With optPBE-vdW, we obtain for a Sc3CP(110) slab (Cmcm) (10.0 Å thin film) a mean density of states in a window of roughly ±0.2 eV centred on E_F of 0.962 states/eV per atom.
Calculations on a film, in (100) orientation, of Pd2Au6Al (thickness ≈ 14 Å, indices referred to the ordered cell, Cu substituted for the outermost Au) with HSE06 yield a mean density of states in a window of roughly ±0.2 eV centred on E_F of 0.259 states/eV per atom.
Calculations on an IrRh3(100) slab (I4/mmm) (9.5 Å thin film) with LDA (remark: doubtful) yield a mean density of states in a window of roughly ±0.2 eV centred on E_F of 1.442 states/eV per atom.
Calculations on fluorite-type PtSn2 with r²SCAN+rVV10 yield a mean density of states in a window of roughly ±0.2 eV centred on E_F of 0.313 states/eV per atom and an average v_F of 9.295 10⁵ m/s.
Calculations on a CoAgAl2(10-10) slab (P-3m1) (9.8 Å thin film) with HSE06 yield a mean density of states in a window of roughly ±0.2 eV centred on E_F of 0.229 states/eV per atom, a spin polarisation in the vicinity of the Fermi level of -14.10 % and a largest local magnetic moment (spin contribution) of 1.828 μB.
With HSE06, we obtain for the (100) surface of MoCoNi2 (I4/mmm) (3.5 Å film) a mean density of states in a window of roughly ±0.2 eV centred on E_F of 0.723 states/eV per atom.
Calculations on the (010) surface of Mg2ZnSi (Amm2) (11.7 Å film) with PBEsol yield a mean density of states in a window of roughly ±0.2 eV centred on E_F of 0.342 states/eV per atom.
With HSE06, we obtain for the (11-20) surface of Pt2Cu3Al2 (R3m) (5.5 Å film) a mean density of states in a window of roughly ±0.2 eV centred on E_F of 0.263 states/eV per atom.
With PBEsol, we obtain for MnCoPtGa (F-43m) a mean density of states in a window of roughly ±0.2 eV centred on E_F of 0.242 states/eV per atom, an average v_F of 6.975 10⁵ m/s, a spin polarisation in the vicinity of the Fermi level of 79.46 %, a Hill-averaged shear modulus G_H of 70.99 GPa, a VRH Young's modulus of 191.0 GPa and a C11 of 252.3 GPa.
With HSE06, we obtain for a Pt5Cu(110) slab (P4/mmm) (7.8 Å thin film) (remark: doubtful) a mean density of states in a window of roughly ±0.2 eV centred on E_F of 0.721 states/eV per atom.
With r2SCAN, we obtain for a MnCoZn2(100) slab (I4/mmm) (5.5 Å thin film) a mean density of states in a window of roughly ±0.2 eV centred on E_F of 0.380 states/eV per atom, a spin polarisation in the vicinity of the Fermi level of -16.97 % and a largest local magnetic moment (spin contribution) of 3.967 μB.
Calculations on the (10-10) surface of Ir5Pd (P-3m1) (4.7 Å film) with BLYP yield a mean density of states in a window of roughly ±0.2 eV centred on E_F of 1.571 states/eV per atom.